Simulation summary

Rb2TaSI5 (space group I4mm)
functional: r2SCAN
remark: without LO-TO splitting
top zone-centre optical mode: 482 cm-1

tetragonal AgKRb₄Te₂H₂ (space group I4/mmm, #139)
functional: LDA
formation energy per atom: -0.59 eV atom⁻¹